| formula | case | method | remark | result |
|---|---|---|---|---|
| a free-standing (110) film of 6 cation layers cut from tetragonal (P42/nmc) HfO2 | indexed on a 3.6 × 3.6 × 5.2 Å cell, with 4 H2O taken up on each face per 26 Å² cell | PBEsol on r2SCAN+rVV10 geometries | not checked against measurements | E_rel w.r.t. monoclinic P21/c bulk and H₂O(g) at 0 K -194.0 meV per cation; relative energy of the parent bulk polymorph, referenced to bulk monoclinic P21/c 134.8 meV per cation |
| isolated slab with 6 metal-atom layers built from bulk P42/nmc Hf₀.₅Zr₀.₅O₂ in the (110) orientation | indices in the a, b, c = 3.6, 3.6, 5.2 Å setting, Hf/Zr alternating plane by plane, after adsorption of 2 H₂O per side per 26 Å² cell | PBEsol on r2SCAN+rVV10 geometries | not checked against measurements; it may have no barrier to the lower form; only metastable | E_rel w.r.t. monoclinic P21/c bulk and H₂O(g) at 0 K 21.5 meV per cation |